Simulation summary

Q: What does HSE06 on r2SCAN geometries give for an O atom (bonded to 3 In and 1 Zn; 3.48 Å from the defect) at two interstitial H from a split H2 (charge 0; as one H on metal and a hydroxyl; the metals nearest to either H are Zn at 1.8 Å, In at 2.0 Å, Zn at 2.5 Å, In at 2.6 Å and In at 2.6 Å) in amorphous In-Zn oxide (In:Zn = 2:1) (remark: such values missed their lab check; a learned potential made the glass)?
A: The C_Q (e²qQ/h) of ¹⁷O is 3.46 MHz.

Q: What does LAK on r2SCAN geometries give for an O atom (bonded to 1 In and 2 Ga at 1.87 to 2.08 Å) in amorphous oxide of In and Ga in the atomic ratio 1:5 (quenched structure 6, no defects) (remark: such values missed their lab check; a learned potential made the glass)?
A: The C_Q (e²qQ/h) of ¹⁷O is 4.38 MHz.

Q: What does LAK on r2SCAN geometries give for an O atom (of a hydroxyl; neighbours In at 2.12 Å (which has 6 O), In at 2.12 Å (5 O), In at 2.64 Å (6 O); H at 0.972 Å; 0.97 Å from the defect) at two interstitial H from a split H2 (charge 0; as one H on metal and a hydroxyl; the metals nearest to either H are In at 1.8 Å, Ga at 2.3 Å, In at 2.7 Å, In at 2.7 Å and In at 2.8 Å) in amorphous oxide of In and Ga in the atomic ratio 1:1 (remark: such values missed their lab check; a learned potential made the glass)?
A: The C_Q (e²qQ/h) of ¹⁷O is -5.82 MHz and the quadrupole asymmetry parameter η is 0.58.

Task: estimate the r²SCAN result for an O atom (bonded to 2 Ga and 1 Zn; 3.22 Å from the defect) at interstitial H (charge +1; as a hydroxyl; nearest metals Ga at 2.3 Å, Ga at 2.8 Å, Ga at 2.9 Å, Zn at 2.9 Å and Ga at 3.1 Å) in amorphous oxide of Ga and Zn in the atomic ratio 5:1 (remark: such values missed their lab check; a learned potential made the glass).
Answer: C_Q (e²qQ/h) of ¹⁷O 6.00 MHz and quadrupole asymmetry parameter η 0.35

Task: estimate the HSE06 on r2SCAN geometries result for an O atom (bonded to 1 Ga and 2 Zn; 3.21 Å from the defect) at interstitial H (charge +1; as a hydroxyl; nearest metals Ga at 2.4 Å, In at 2.6 Å, Zn at 2.7 Å, Ga at 2.9 Å and Zn at 3.4 Å) in low-density amorphous structure of InGaZnO₄ at 5.24 grams per cubic centimetre (remark: such values missed their lab check; a learned potential made the glass).
Answer: C_Q (e²qQ/h) of ¹⁷O 4.85 MHz

Task: estimate the r²SCAN result for an O atom (bonded to 2 In and 2 Zn; 3.60 Å from the defect) at interstitial H (charge -1; as H on metal; nearest metals Zn at 1.9 Å, In at 1.9 Å, Zn at 2.2 Å, Zn at 2.5 Å and Zn at 3.2 Å) in amorphous 1:1:4 indium-gallium-zinc oxide (remark: such values missed their lab check; a learned potential made the glass; usually not the lowest form at this charge; includes a lasting rearrangement of the glass).
Answer: C_Q (e²qQ/h) of ¹⁷O -3.24 MHz and quadrupole asymmetry parameter η 0.57

Task: estimate the HSE06 on r2SCAN geometries result for an O atom (bonded to 2 In and 1 Ga; 2.75 Å from the defect) at interstitial H (charge -1; as a hydroxyl; nearest metals In at 2.6 Å, In at 2.6 Å, Ga at 2.8 Å, Ga at 2.9 Å and In at 2.9 Å) in amorphous oxide of In and Ga in the atomic ratio 2:1 (remark: such values missed their lab check; a learned potential made the glass; it may ionize in a larger cell; metals trap two of the electrons, and in HSE06 such forms are almost never as stable as charge +1; includes a lasting rearrangement of the glass).
Answer: C_Q (e²qQ/h) of ¹⁷O 5.20 MHz

Task: estimate the LAK on r2SCAN geometries result for an O atom (bonded to 1 Ga and 2 Zn at 1.83 to 1.89 Å) in amorphous 2:3:1 indium-gallium-zinc oxide (quenched structure 6, no defects) (remark: such values missed their lab check; a learned potential made the glass).
Answer: C_Q (e²qQ/h) of ¹⁷O 4.37 MHz

Q: What does r²SCAN give for an O atom (bonded to 3 In; 2.37 Å from the defect) at an O vacancy with one H 2.3 Å away (charge -1; as H on metal; the missing O was bonded to 3 In; the metals nearest to the vacant site are In at 1.3 Å, In at 2.0 Å, In at 2.5 Å, In at 3.7 Å and In at 3.8 Å) in amorphous oxide of In and Ga in the atomic ratio 3:1 (remark: such values missed their lab check; a learned potential made the glass; the structure isn't a minimum in HSE06; it may ionize in a larger cell; metals trap two of the electrons, and in HSE06 such forms are almost never as stable as charge +1)?
A: The C_Q (e²qQ/h) of ¹⁷O is 3.78 MHz and the quadrupole asymmetry parameter η is 0.58.

Q: What does LAK on r2SCAN geometries give for an O atom (bonded to 5 Zn at 1.96 to 2.21 Å) in amorphous oxide of In and Zn in the atomic ratio 1:3 (quenched structure 5, no defects) (remark: such values missed their lab check; a learned potential made the glass)?
A: The C_Q (e²qQ/h) of ¹⁷O is 1.94 MHz.

Task: estimate the LAK on r2SCAN geometries result for an O atom (bonded to 3 In and 1 Zn; 3.80 Å from the defect) at interstitial H (charge -1; as H on metal; nearest metals In at 1.9 Å, Zn at 2.0 Å, In at 2.2 Å, In at 3.0 Å and In at 3.4 Å) in amorphous In-Zn oxide (In:Zn = 1:1) (remark: such values missed their lab check; a learned potential made the glass; usually not the lowest form at this charge; includes a lasting rearrangement of the glass).
Answer: C_Q (e²qQ/h) of ¹⁷O 1.83 MHz

Task: estimate the HSE06 on r2SCAN geometries result for an O atom (bonded to 2 In, 1 Ga and 1 Zn; 3.91 Å from the defect) at interstitial H (charge +1; as a hydroxyl; nearest metals In at 2.6 Å, Zn at 2.7 Å, In at 2.7 Å, Ga at 2.7 Å and In at 3.0 Å) in amorphous In-Ga-Zn oxide (In:Ga:Zn = 2:1:2) (remark: such values missed their lab check; a learned potential made the glass).
Answer: C_Q (e²qQ/h) of ¹⁷O -2.97 MHz

Task: estimate the LAK on r2SCAN geometries result for an O atom (bonded to 4 In at 2.16 to 2.24 Å) in amorphous In₂O₃ (quenched structure 5, no defects) (remark: such values missed their lab check; a learned potential made the glass).
Answer: C_Q (e²qQ/h) of ¹⁷O 1.89 MHz

Q: What does r²SCAN give for an O atom (bonded to 3 In; 3.16 Å from the defect) at an O vacancy holding one H (charge +1; as H on metal; the missing O was bonded to 3 In; nearest metals In at 1.9 Å, In at 2.0 Å, In at 2.1 Å, Zn at 3.5 Å and In at 3.5 Å) in amorphous oxide of In and Zn in the atomic ratio 5:1 (remark: such values missed their lab check; a learned potential made the glass)?
A: The C_Q (e²qQ/h) of ¹⁷O is 5.72 MHz and the quadrupole asymmetry parameter η is 0.31.

Q: What does LAK on r2SCAN geometries give for an O atom (bonded to 2 In and 2 Zn; to 2 In and 1 Zn without the defect; 3.79 Å from the defect) at an O vacancy with one H 4.0 Å away (charge -1; as H on metal; the missing O was bonded to 4 Zn; the metals nearest to the vacant site are In at 1.9 Å, Zn at 2.0 Å, Zn at 2.0 Å, Zn at 2.0 Å and In at 3.2 Å) in amorphous oxide of In and Zn in the atomic ratio 1:5 (remark: such values missed their lab check; a learned potential made the glass; it may ionize in a larger cell; metals trap two of the electrons, and in HSE06 such forms are almost never as stable as charge +1; the sign means little, as η is near 1)?
A: The C_Q (e²qQ/h) of ¹⁷O is 2.35 MHz.

Task: estimate the LAK on r2SCAN geometries result for an O atom (bonded to 2 Ga and 1 Zn; 3.23 Å from the defect) at an O vacancy (charge 0; the missing O was bonded to 2 Ga and 1 Zn; nearest metals Zn at 1.5 Å, Ga at 1.6 Å, Ga at 1.8 Å, Ga at 3.1 Å and Ga at 3.3 Å) in amorphous oxide of Ga and Zn in the atomic ratio 2:1 (remark: such values missed their lab check; a learned potential made the glass).
Answer: C_Q (e²qQ/h) of ¹⁷O 4.61 MHz

Q: What does r²SCAN give for an O atom (bonded to 1 Ga and 2 Zn; to 1 In and 3 Zn without the defect; 2.83 Å from the defect) at interstitial H (charge -1; as H on metal; nearest metals Zn at 1.7 Å, Zn at 1.7 Å, Zn at 2.6 Å, Zn at 2.7 Å and Zn at 3.0 Å) in amorphous In-Ga-Zn oxide (In:Ga:Zn = 2:1:3) (remark: such values missed their lab check; a learned potential made the glass; usually not the lowest form at this charge; includes a lasting rearrangement of the glass)?
A: The C_Q (e²qQ/h) of ¹⁷O is 2.86 MHz and the quadrupole asymmetry parameter η is 0.68.

Task: estimate the r²SCAN result for an O atom (bonded to 3 Ga; 3.73 Å from the defect) at interstitial H (charge -1; as H on metal; nearest metals Ga at 1.5 Å, In at 2.7 Å, Ga at 2.8 Å, Ga at 3.5 Å and Ga at 3.6 Å) in amorphous In-Ga oxide (In:Ga = 1:2) (remark: such values missed their lab check; a learned potential made the glass; usually not the lowest form at this charge; includes a lasting rearrangement of the glass).
Answer: C_Q (e²qQ/h) of ¹⁷O 4.63 MHz and quadrupole asymmetry parameter η 0.77

Q: What does LAK on r2SCAN geometries give for an O atom (bonded to 1 In, 1 Ga and 1 Zn; 3.28 Å from the defect) at an O vacancy holding one H (charge -1; as H on metal; the missing O was bonded to 1 In, 1 Ga and 1 Zn; nearest metals Ga at 1.5 Å, In at 1.8 Å, Zn at 2.3 Å, In at 3.4 Å and Ga at 3.6 Å) in amorphous In-Ga-Zn oxide (In:Ga:Zn = 1:4:1) (remark: such values missed their lab check; a learned potential made the glass; metals trap two of the electrons, and in HSE06 such forms are almost never as stable as charge +1)?
A: The C_Q (e²qQ/h) of ¹⁷O is 4.30 MHz.

Q: What does HSE06 on r2SCAN geometries give for an O atom (bonded to 1 In, 1 Ga and 1 Zn; 3.25 Å from the defect) at an O vacancy (charge 0; the missing O was bonded to 3 In and 1 Zn; nearest metals In at 1.9 Å, Zn at 1.9 Å, In at 2.1 Å, In at 3.2 Å and Zn at 3.5 Å) in amorphous In-Ga-Zn oxide (In:Ga:Zn = 3:2:1) (remark: such values missed their lab check; a learned potential made the glass; it may ionize in a larger cell)?
A: The C_Q (e²qQ/h) of ¹⁷O is 3.60 MHz.

Task: estimate the r2SCAN with semicore states result for an O atom (bonded to 1 Ga and 2 Zn at 1.79 to 1.96 Å) in amorphous In-Ga-Zn oxide (In:Ga:Zn = 1:3:6) (defect-free, quenched sample 5) (remark: such values missed their lab check; a learned potential made the glass).
Answer: C_Q (e²qQ/h) of ¹⁷O 4.98 MHz

Q: What does r²SCAN give for an O atom (bonded to 2 In and 2 Zn; to 1 In and 2 Zn without the defect; 3.12 Å from the defect) at an O vacancy with one H 2.7 Å away (charge -1; as H on metal; the missing O was bonded to 1 In, 1 Ga and 1 Zn; the metals nearest to the vacant site are Ga at 1.6 Å, Zn at 1.7 Å, In at 2.3 Å, Zn at 3.2 Å and Zn at 3.7 Å) in amorphous In-Ga-Zn oxide (In:Ga:Zn = 5:1:6) (remark: such values missed their lab check; a learned potential made the glass; it may ionize in a larger cell; metals trap two of the electrons, and in HSE06 such forms are almost never as stable as charge +1)?
A: The C_Q (e²qQ/h) of ¹⁷O is 2.93 MHz and the quadrupole asymmetry parameter η is 0.68.

Q: What does HSE06 on r2SCAN geometries give for an O atom (bonded to 1 In and 3 Zn; 3.30 Å from the defect) at an O vacancy with one H 4.4 Å away (charge -1; as H on metal; the missing O was bonded to 3 In; the metals nearest to the vacant site are In at 1.5 Å, In at 2.2 Å, Ga at 2.5 Å, In at 2.7 Å and In at 3.5 Å) in amorphous 3:1:2 indium-gallium-zinc oxide (remark: such values missed their lab check; a learned potential made the glass; it may ionize in a larger cell; metals trap two of the electrons, and in HSE06 such forms are almost never as stable as charge +1; includes a lasting rearrangement of the glass)?
A: The C_Q (e²qQ/h) of ¹⁷O is 2.27 MHz.

Task: estimate the LAK on r2SCAN geometries result for an O atom (bonded to 4 Zn at 1.93 to 2.05 Å) in amorphous oxide of Ga and Zn in the atomic ratio 1:5 (quenched structure 5, no defects) (remark: such values missed their lab check; a learned potential made the glass).
Answer: C_Q (e²qQ/h) of ¹⁷O 2.59 MHz

Q: What does HSE06 on r2SCAN geometries give for an O atom (bonded to 1 Ga and 3 Zn; 2.58 Å from the defect) at interstitial H (charge +1; as a hydroxyl; nearest metals Ga at 2.4 Å, Zn at 2.5 Å, Ga at 2.7 Å, Zn at 2.8 Å and In at 2.9 Å) in amorphous In-Ga-Zn oxide (In:Ga:Zn = 1:1:2) (remark: such values missed their lab check; a learned potential made the glass)?
A: The C_Q (e²qQ/h) of ¹⁷O is -2.13 MHz.

Q: What does LAK on r2SCAN geometries give for an O atom (bonded to 1 In, 1 Ga and 2 Zn; 2.56 Å from the defect) at an O vacancy holding one H (charge -1; as H on metal; the missing O was bonded to 2 In and 2 Zn; nearest metals In at 1.6 Å, In at 2.0 Å, Zn at 2.1 Å, Zn at 3.2 Å and Zn at 3.5 Å) in amorphous 5:1:3 indium-gallium-zinc oxide (remark: such values missed their lab check; a learned potential made the glass; metals trap two of the electrons, and in HSE06 such forms are almost never as stable as charge +1)?
A: The C_Q (e²qQ/h) of ¹⁷O is 2.05 MHz.

Q: What does HSE06 on r2SCAN geometries give for an O atom (bonded to 1 In and 2 Ga; 3.35 Å from the defect) at an O vacancy (charge 0; the missing O was bonded to 2 In and 2 Zn; nearest metals Zn at 1.4 Å, In at 1.8 Å, Zn at 2.3 Å, In at 3.1 Å and Zn at 3.2 Å) in amorphous In-Ga-Zn oxide (In:Ga:Zn = 1:3:2) (remark: such values missed their lab check; a learned potential made the glass)?
A: The C_Q (e²qQ/h) of ¹⁷O is -2.66 MHz.

Task: estimate the r2SCAN with semicore states result for an O atom (bonded to 3 Ga at 1.86 to 1.98 Å) in amorphous Ga₂O₃ (quenched structure 8, no defects) (remark: such values missed their lab check; a learned potential made the glass).
Answer: C_Q (e²qQ/h) of ¹⁷O 4.21 MHz

Q: What does LAK on r2SCAN geometries give for an O atom (bonded to 3 In; 3.77 Å from the defect) at interstitial H (charge -1; as H on metal; nearest metals In at 1.8 Å, Zn at 2.2 Å, In at 2.8 Å, In at 3.2 Å and In at 3.2 Å) in amorphous 10:1:1 indium-gallium-zinc oxide (remark: such values missed their lab check; a learned potential made the glass; usually not the lowest form at this charge; includes a lasting rearrangement of the glass)?
A: The C_Q (e²qQ/h) of ¹⁷O is 3.90 MHz.

Task: estimate the r2SCAN with semicore states result for an O atom (bonded to 2 In and 1 Ga at 1.88 to 2.25 Å) in amorphous In-Ga-Zn oxide (In:Ga:Zn = 2:1:1) (defect-free, quenched sample 8) (remark: such values missed their lab check; a learned potential made the glass).
Answer: C_Q (e²qQ/h) of ¹⁷O 3.34 MHz

Q: What does r2SCAN with semicore states give for an O atom (bonded to 1 In, 1 Ga and 2 Zn at 1.91 to 2.39 Å) in amorphous In-Ga-Zn oxide (In:Ga:Zn = 1:2:1) (defect-free, quenched sample 5) (remark: such values missed their lab check; a learned potential made the glass)?
A: The C_Q (e²qQ/h) of ¹⁷O is 4.62 MHz.

Task: estimate the r²SCAN result for an O atom (bonded to 1 In and 3 Zn; 3.07 Å from the defect) at an O vacancy with one H 2.9 Å away (charge -1; as H on metal; the missing O was bonded to 4 Zn; the metals nearest to the vacant site are Zn at 1.5 Å, Zn at 1.6 Å, Zn at 1.8 Å, Zn at 2.3 Å and Zn at 3.2 Å) in amorphous In-Zn oxide (In:Zn = 1:2) (remark: such values missed their lab check; a learned potential made the glass; it may ionize in a larger cell; metals trap two of the electrons, and in HSE06 such forms are almost never as stable as charge +1).
Answer: C_Q (e²qQ/h) of ¹⁷O -3.14 MHz and quadrupole asymmetry parameter η 0.26